Calculated properties

Task: estimate the r²SCAN+rVV10 on rev-vdW-DF2 geometries result for an ordered monolayer of the alkyne C10H18 (R-C≡CH → RCC* + ½ H2, R = octyl) on clean Al(111) (4.15 molecules per square nanometre, with 2 in the computational cell) (remark: not checked against measurements).
Answer: substrate work function before coating 4.15 eV

Task: estimate the rev-vdW-DF2 result for an ordered monolayer of the alcohol C10H5F17O (R-OH → RO* + ½ H2, R = 1H,1H,2H,2H-perfluorodecyl) on clean Ir(111) (2.62 molecules per square nanometre, with 1 in the computational cell) (remark: not checked against measurements).
Answer: substrate work function before coating 5.79 eV

Task: estimate the BEEF-vdW on rev-vdW-DF2 geometries result for an ordered monolayer of the carboxylic acid C5H10O2 (R-COOH → RCOO* + H*, R = butyl, H* on a surface anion) on bare (110)-oriented RuO₂ surface (3.4 molecules per square nanometre, with 2 in the computational cell) (remark: not checked against measurements; r2SCAN+rVV10's magnetism here may be an artefact).
Answer: substrate work function before coating 5.79 eV

Task: estimate the optB88-vdW on rev-vdW-DF2 geometries result for an ordered monolayer of the thiol C10H5F17S (R-SH → RS* + ½ H2, R = 1H,1H,2H,2H-perfluorodecyl) on unpassivated θ-TaN(0001), Ta-terminated (2.69 molecules per square nanometre, with 1 in the computational cell) (remark: not checked against measurements; noisy by about 0.05 eV).
Answer: substrate work function before coating 5.27 eV

Task: estimate the optB88-vdW on rev-vdW-DF2 geometries result for an ordered monolayer of the phosphonic acid C8H19O3P (R-PO(OH)2 → RPO3H* + ½ H2, R = octyl) on clean Cu(110) (4.46 molecules per square nanometre, with 2 in the computational cell) (remark: not checked against measurements; noisy by about 0.05 eV).
Answer: substrate work function before coating 4.75 eV

Task: estimate the BEEF-vdW on rev-vdW-DF2 geometries result for an ordered monolayer of the phosphonic acid C12H27O3P (R-PO(OH)2 → RPO3H* + ½ H2, R = dodecyl) on β-Mo₂N, clean (001) surface (3.69 molecules per square nanometre, with 2 in the computational cell) (remark: not checked against measurements; r2SCAN+rVV10's magnetism here may be an artefact).
Answer: substrate work function before coating 4.06 eV

Q: What does optB88-vdW on rev-vdW-DF2 geometries give for an ordered monolayer of the thiol C10H5F17S (R-SH → RS* + ½ H2, R = 1H,1H,2H,2H-perfluorodecyl) on bare (100)-oriented TiC surface (2.68 molecules per square nanometre, with 1 in the computational cell) (remark: not checked against measurements; noisy by about 0.05 eV)?
A: The substrate work function before coating is 4.69 eV.

Task: estimate the optB88-vdW on rev-vdW-DF2 geometries result for an ordered monolayer of the carboxylic acid C11H5F17O2 (R-COOH → RCOO* + ½ H2, R = 1H,1H,2H,2H-perfluorodecyl) on bare WC(0001), ending in W (2.73 molecules per square nanometre, with 1 in the computational cell) (remark: not checked against measurements; noisy by about 0.05 eV).
Answer: substrate work function before coating 5.08 eV

Q: What does rev-vdW-DF2 give for an ordered monolayer of the carboxylic acid C12H24O2 (R-COOH → RCOO* + ½ H2, R = undecyl) on clean Ta(110) (5.21 molecules per square nanometre, with 2 in the computational cell) (remark: not checked against measurements)?
A: The substrate work function before coating is 5.02 eV.

Task: estimate the r²SCAN+rVV10 on rev-vdW-DF2 geometries result for an ordered monolayer of the phosphonic acid C8H19O3P (R-PO(OH)2 → RPO3H* + ½ H2, R = octyl) on bare CoSi2(111), ending in a Si-Co-Si trilayer (3.28 molecules per square nanometre, with 2 in the computational cell) (remark: not checked against measurements).
Answer: substrate work function before coating 5.34 eV